Calculated properties

GGA-PBE predicts that ZnCd₂S₂Se (Imm2) has a computed band-gap energy of 1.03 eV.
GLLB-SC gives Zn₅PbSeTe₅ (P3m1) a computed band-gap energy of 0.76 eV.